Calculated properties

| Formula | Symmetry | Case | Functional | Remark | Result |
|---|---|---|---|---|---|
| La2NiCd4Ge2 | I4/mmm | same cell size and shape as La2NiAl4Ge2 | vdW-DF2 | - | calculated VBM–CBM gap 0.00 eV |
| TaTiSi4 | P2/c | -0.75% biaxial strain in the (100) plane | PET-OMat-S (machine-learned potential) | - | volume per atom 14.3 A^3/atom |
| W3Pd2 | I4/mmm | - | rMS-RPBEl | - | DOS near E_F (about ±0.2 eV) 0.737 states/eV per atom |
| MnPd2Al4 | R-3m | opposite spins on successive (10-11) layers | r2SCAN | - | DOS near E_F (about ±0.4 eV) 0.379 states/eV per atom; largest local spin magnetic moment μ_spin 3.089 μ_B |
| RhNiAgIn3 | Amm2 | -1% biaxial strain in the (001) plane | r2SCAN | - | d_max from Ni to its first coordination shell 2.785 Å; out-of-plane strain ε_⊥ for the (001) orientation 1.008 % |
| CrRh4RuAl2 | P4/mmm | - | LDA | - | magnetization M 0.23 μB per atom |
| RuCuAl3 | I4mm | +6.75% shear strain between [110] and [001] | r2SCAN | - | avg. NN distance r_NN 2.487 Å; minimum first-shell coordination distance d_min of Ru 2.497 Å; d_max from Ru to its first coordination shell 3.124 Å |
| Nb6GaSn | Pm-3 | - | SCAN | - | calculated VBM–CBM gap 0.00 eV |
| Hf4ZrTiS2Se10 | P1 | ε_biax = +3% in the (001) plane | HLE17 | - | calculated VBM–CBM gap 0.61 eV |
| Hf2RhPd3 | P4mm | - | r2SCAN | - | DOS near E_F (about ±0.2 eV) 0.620 states/eV per atom |
| IrNi5 | P-62m | ε_biax = +1.5% in the (0001) plane | PBEsol+DMFT | - | maximum dynamically screened moment of a d shell in the paramagnetic state 0.299 μ_B; largest unscreened (instantaneous) d-shell local moment 1.062 μ_B; quasi-particle mass in units of the bare band mass 1.785 |
| NaAlW2O8 | P-3m1 | - | PET-OMAD-S (machine-learned potential) | - | volume per atom 14.2 A^3/atom |
| CaZn2O3 | Immm | same cell size and shape as SrZn2O3 | mBJ | - | calculated direct band gap 3.624 eV |
| Mg2ZrTiO6 | R3 | - | GW (G0W0 from PBEsol) | - | calculated direct band gap 5.828 eV |
| Ag2SiSeTe2 | Cmc21 | ε_biax = +1.6% in the (100) plane | PET-OMat-S+D3(BJ) (machine-learned potential) | - | volume per atom 27.8 A^3/atom |
| Ga5AlAs4Sb2 | P3m1 | ε_biax = +2.4% in the (0001) plane | r2SCAN | - | out-of-plane strain ε_⊥ for the (0001) orientation -0.835 % |
| CuTa4W5 | P4/mmm | - | PBEsol+DMFT | - | calculated VBM–CBM gap 0.00 eV |
| Na3VTe4 | P-43m | same cell size and shape as Ag3VTe4 | TASK | - | directional harmonic mean hole mass ⟨1/m_h*⟩⁻¹ 1.376 m_e |
| RbCdCO3F | P-6m2 | - | LDA | doubtful | directional harmonic mean hole mass ⟨1/m_h*⟩⁻¹ 5.264 m_e |
| Ni4Cu3In3 | P2/m | - | r2SCAN | - | Θ_D (elastic) 270.6 K |
| Se2I | C2/m | - | HSE06+D3(BJ) | - | calculated direct band gap 1.439 eV |
| FeInSi2 | Cmcm | - | PBEsol | - | DOS near E_F (about ±0.2 eV) 0.426 states/eV per atom |
| MgZn5S6 | C222 | -3% [001] uniaxial strain | M05 | - | calculated VBM–CBM gap 4.40 eV |
| ScPdGa | P-62m | - | PET-OMat-S (machine-learned potential) | - | incompressibility 104 GPa |